{"formula": "low quartz (SiO2)", "case": "Al–Al defect pair (AlSi–AlSi), charge -1, spin 1/2, about C1 symmetry, nucleus: O with 1 Si at 1.58 Å and 1 Al at 1.70 Å, 2.73 Å from the atom with the most spin", "xc": "r2SCAN on HSE06 geometries", "C_Q(¹⁷O) [MHz]": -3.15, "spin-up minus spin-down electron count in the atom's Voronoi cell [electrons]": 0.069}
{"formula": "additional platinum atom in the amorphous TiN matrix", "case": "relaxed from the largest voids, mean over sites", "xc": "r2SCAN meta-GGA", "remark": "not checked against measurements; a learned potential made the glass; the glass settled further at some sites", "solution energy relative to bulk Pt [eV]": 0.48}